Calculated properties

Task: estimate the GGA-PBEsol result for β-silicon nitride [#176] (4 GPa, relaxed from P63/m).
Answer: enthalpy relative to the I-43d structure -62.82 meV/atom